- the reaction Ru(Me-amd)2(CO)2* → Ru(Me-amd)(CO)2* + Me-amd* on Ru(0001), Me-amd: N,N'-dimethylacetamidinate: RPBE//rev-vdW-DF2 (remark: DFT didn't follow the whole path) reaction barrier measured from the adsorbed reactant 0.09 eV, TS energy vs. gas-phase reactant -0.08 eV
- reaction Ir(acac)(CO)2* → Ir(acac)(CO)* + CO* on Ir(111) precovered with 6.2 CH3 per nm², 1.61 nm² cell, acac: acetylacetonate: RPBE//rev-vdW-DF2 (remark: the reactant is unbound in this method, so this means little) reaction barrier measured from the adsorbed reactant 0.37 eV
- bond scission of adsorbed HCOOH that gives HCOO* and H* on molybdenum (321): optB88-vdW//rev-vdW-DF2 (remark: the same calculation in rev-vdW-DF2 missed its lab check) reaction barrier measured from the adsorbed reactant 0.69 eV, TS energy vs. gas-phase reactant -1.07 eV
- reaction Al(hfac)(CH3)* → Al(CH3)* + hfac* on Rh(111), hfac: hexafluoroacetylacetonate: optB88-vdW//rev-vdW-DF2 (remark: the same calculation in rev-vdW-DF2 missed its lab check) reaction barrier measured from the adsorbed reactant 1.29 eV
- elementary step SiHF<sub>3</sub>* → SiF<sub>3</sub>* + H* on Si-terminated MoSi<sub>2</sub>(10-11) (hexagonal phase): optB88-vdW//rev-vdW-DF2 (remark: the same calculation in rev-vdW-DF2 missed its lab check; the saddle is mainly another motion than the bond's breaking) reaction barrier measured from the adsorbed reactant 0.49 eV, TS energy vs. gas-phase reactant 0.19 eV
- CH<sub>2</sub>N(C)CH<sub>2</sub>* → CH<sub>2</sub>NC* + CH<sub>2</sub>* on Ni-terminated δ-Ni<sub>2</sub>Si(100) (lattice parameters b < a < c): optB88-vdW//rev-vdW-DF2 (remark: the same calculation in rev-vdW-DF2 missed its lab check) reaction barrier measured from the adsorbed reactant 1.15 eV
- CH<sub>3</sub>CH<sub>2</sub>CHC(a) → CH<sub>3</sub>CHCHC(a) + H(a) on the Si-terminated (111) face of CoSi<sub>2</sub>: r²SCAN+rVV10//rev-vdW-DF2 (remark: the same calculation in rev-vdW-DF2 missed its lab check) reaction barrier measured from the adsorbed reactant 0.94 eV
- reaction Mo(HN(CH3)2)N* → MoN* + HN(CH3)2* on Mo/N-terminated β-Mo2N(001): r²SCAN+rVV10//rev-vdW-DF2 (remark: the same calculation in rev-vdW-DF2 missed its lab check; the program warned about an electronic state) reaction barrier measured from the adsorbed reactant 1.17 eV
- dissociation of adsorbed AlH(CH<sub>3</sub>)<sub>2</sub>Cl into Al(CH<sub>3</sub>)<sub>2</sub>Cl* and H* on Al-terminated θ-CuAl<sub>2</sub>(001): r²SCAN+rVV10//rev-vdW-DF2 (remark: the same calculation in rev-vdW-DF2 missed its lab check; an adsorbate has partly split) reaction barrier measured from the adsorbed reactant 0.36 eV
- AlH(CH<sub>3</sub>)Cl(a) → AlH(CH<sub>3</sub>)(a) + Cl(a) on the Al-terminated (100) face of RuAl: rev-vdW-DF2 (remark: this method missed its lab check) reaction barrier measured from the adsorbed reactant 0.61 eV, TS energy vs. gas-phase reactant -1.67 eV
- AlH–N(CH<sub>3</sub>)<sub>3</sub> bond cleavage in adsorbed AlH(N(CH<sub>3</sub>)<sub>3</sub>), leaving AlH* and N(CH<sub>3</sub>)<sub>3</sub>*, on the Al/Ir-terminated (110) surface of IrAl: r²SCAN+rVV10//rev-vdW-DF2 (remark: the same calculation in rev-vdW-DF2 missed its lab check; a bond is so stretched that an adsorbate may be little more than its pieces; the saddle has no imaginary mode on a rigid slab) reaction barrier measured from the adsorbed reactant 1.10 eV
- bond scission of adsorbed AlBr<sub>3</sub> that gives AlBr<sub>2</sub>* and Br* on tungsten (110): rev-vdW-DF2 (remark: this method missed its lab check; a pose with a barely broken bond is lower) reaction barrier measured from the adsorbed reactant 0.00 eV
- decomposition of surface-bound SiBrCH<sub>3</sub> to surface-bound CH<sub>3</sub> and SiBr on silicon-terminated Mo<sub>3</sub>Si(110): optB88-vdW//rev-vdW-DF2 (remark: the same calculation in rev-vdW-DF2 missed its lab check) reaction barrier measured from the adsorbed reactant 1.35 eV